When Ag2GeSe2Te in Cmc21 is calculated with r²SCAN, the mass density is 5.747 g/cm^3, the average nearest-neighbor distance ⟨d_NN⟩ is 2.490 Å, the cell parameter a is 12.51 Å, the unit-cell parameter b is 7.474 Å, the cell length c is 7.093 Å and the average Ge-site bond length (4 nearest neighbors) is 2.504 Å.

When Zr6GaGe in P-6m2 is calculated with r²SCAN, the mass density is 6.982 g/cm^3, the average nearest-neighbor distance ⟨d_NN⟩ is 2.997 Å, the cell parameter a is 6.132 Å, the cell length c is 5.037 Å and the average Ge-site bond length (12 nearest neighbors) is 3.057 Å.